First-principles data

When O_i near the a-HfO2/1L-MoS2 interface (0.0 Å into the monolayer MoS2 from interface 2, bonded to 1 Hf + 1 S at charge 0, bonded to 1 Hf + 1 S at charge -2) is calculated with HISS (remark: one site in one model; shallow levels aren't counted; includes a wider rearrangement of the stack), the stable defect charge at E_F = E_V of 1L-MoS2 is 0.00 e and the stable charge state with the Fermi level at the conduction band minimum of monolayer MoS2 is -2 e.